formula	case	functional	remark	ground-state partial charge on W from Bader analysis [e]	Q_Bader of W (final state, incl. core-hole charge) [e]	peak-to-peak variation of the initial-state tungsten 4f7/2 shift among like atoms [eV]
adsorbate-free W (110) facet	surface W atom (bonded to H and 10 W, and to Si of the adsorbate; level with the adsorbate-free surface's top heavy atom; one of 2 alike) beside the adsorbed product of the step SiH2* → SiH* + H* (earlier: SiH4 dissociates at its bond to H, then the fragment gives H to the face), θ = 0.88 nm⁻²	r2SCAN on r2SCAN+rVV10 geometries	the product may have lower forms	0.13	-0.51	0.28